Rb₂CdThSe₄ (space group P2/m, No. 10) / r2SCAN+rVV10 / Vzz at the Cd nucleus 6.20 ×10²¹ V/m² / (Vxx − Vyy)/Vzz at the Cd site 0.40 / Vzz at the Th nucleus 9.62 ×10²¹ V/m² / (Vxx − Vyy)/Vzz at the Th site 0.30 / magnitude of the Th quadrupole coupling constant 724 MHz / position of the highest-frequency peak in the thorium NQR spectrum 213 MHz
C₁₆H₁₁NO₃ (space group P-1, No. 2) / r2SCAN+rVV10 / Vzz at the N nucleus -6.24 ×10²¹ V/m² / (Vxx − Vyy)/Vzz at the N site 0.38 / magnitude of the N quadrupole coupling constant 3.09 MHz / position of the highest-frequency peak in the nitrogen NQR spectrum 2.61 MHz
La₂Ir₃ZnP₄ (space group P-4m2, No. 115) / r2SCAN meta-GGA / bare Drude plasma energy 4.17 eV / lowest bare plasma energy over all polarisations 2.86 eV / lowest bulk plasmon energy 16.79 eV / solar absorptance αs (opaque) 50 % / T_lum (film thickness 10 nm) 36 % / width of the hyperbolic frequency range 0.00 eV
TlBa₄SbO₈ (space group Cmmm, No. 65) / r2SCAN meta-GGA / electron m* (∥ b) 0.42 m_e / electron effective mass along c 0.51 m_e / electron effective mass me* along the a direction 0.53 m_e
TlHgAsS₃ (space group Cmce, No. 64) / r2SCAN+rVV10 / pressure derivative of the band gap -133 meV/GPa / calculated band gap volume deformation potential 3.78 eV / calculated hydrostatic deformation potential of the lowest direct gap (dE/d ln V) 0.94 eV / bulk modulus 28.3 GPa
Rb₂AgHgF₆ (space group Fm-3m, No. 225) / r2SCAN meta-GGA / magnetization M 0.00 Bohr magnetons per atom
WCoNi₂ (space group I-4m2, No. 119) / r2SCAN meta-GGA / magnetization M 0.00 Bohr magnetons per atom
CrNi₆In (space group P4/mmm, No. 123) / r2SCAN meta-GGA / ε1 at 633 nm -16 / imaginary part of the relative permittivity at 633 nm 30